Simulation summary

scalar-relativistic PBE0 run on isolated system of one neutral nickel atom and one neutral silver atom, lowest electronic state found, classical scattering by the repulsive part of the potential, by centre-of-mass energy (remark: not checked against measurements) finished: σm at 100 eV = 4.15 Å², σm at 300 eV = 2.60 Å², σm at 1000 eV = 1.42 Å², σm at 3000 eV = 0.776 Å²
scalar-relativistic LDA run on isolated system of one neutral scandium atom and one neutral barium atom, lowest electronic state found, classical scattering by the repulsive part of the potential, by centre-of-mass energy (remark: not checked against measurements) finished: σm at 100 eV = 4.81 Å², σm at 300 eV = 2.90 Å², σm at 1000 eV = 1.47 Å², σm at 3000 eV = 0.751 Å²
scalar-relativistic ωB97M-V run on an isolated pair of neutral Cr and Pt atoms, lowest electronic state found, classical scattering by the repulsive part of the potential, by centre-of-mass energy (remark: not checked against measurements) finished: σm at 100 eV = 4.14 Å², σm at 300 eV = 2.70 Å², σm at 1000 eV = 1.57 Å², σm at 3000 eV = 0.861 Å²
scalar-relativistic r²SCAN run on isolated system of one neutral zinc atom and one neutral tin atom, lowest electronic state found, classical scattering by the repulsive part of the potential, by centre-of-mass energy (remark: not checked against measurements) finished: σm at 100 eV = 4.43 Å², σm at 300 eV = 2.86 Å², σm at 1000 eV = 1.56 Å², σm at 3000 eV = 0.823 Å²